Simulation summary

With DFT (PBEsol), we obtain for a thin film exposing the (001) face of Hf2CoNi6 (thickness ≈ 12 Å, indices referred to the ordered cell, Ru substituted for the outermost Ni) a WF of 5.18 eV.
Calculations on BaSrPt2Al3 (Cm, No. 8) with rev-vdW-DF2 yield an electronic density of states near the Fermi level (within about 0.4 eV) of 0.508 states/eV per atom.
Calculations on the Mg4CuZn(100) surface (I422, No. 97) (6.5 Å slab) with HSE12s yield a WF of 3.39 eV.
Calculations on O incorporated on the N sublattice (O_N) (next to 3 Nb and 3 Ti) in Ti2Nb2CN3 (C2/m, No. 12) (O doping level: 16.7%) with v2-sregTM yield an electronic density of states near the Fermi level (within about 0.4 eV) of 0.364 states/eV per atom.